{"formula": "SnPbFeTaO6", "sg": "F-43m", "xc": "r2SCAN", "remark": "not the ground state; doubtful: it includes the strain energy of another functional's geometry", "energy of mixing from Pb2FeTaO6 and Sn2FeTaO6 in the Fm-3m structure [meV/atom]": 0.061}